[r²SCAN (on a learned potential's structures, which DFT didn't relax again where its forces were small, with any size correction from that potential's own relaxations)] PrNdF6 (C2): migration barrier Em for 3D F diffusion by the vacancy mechanism = 0.21 eV